crystal  space group  system  theory  remark  result
GaY4N5  R3m  -  PET-OMat-S (machine-learned potential)  -  second-order elastic constant C44 22.36 GPa
In5Al2As5Sb2  R3m  -  TPSS  doubtful: it includes the strain energy of another functional's geometry  E_form -0.19 eV per atom
Na3Cr4O8  Pmmn  -  DFT-r2SCAN  -  maximum local spin moment 2.750 μB
cubic LaAlO3  -  +3% uniaxial strain along [110]  PBE+D3  -  directional harmonic mean hole mass ⟨1/mh*⟩⁻¹ 0.922 m0; E_strained − E_unstrained 10.12 meV per atom; uniaxial stress (tension positive) 9.689 GPa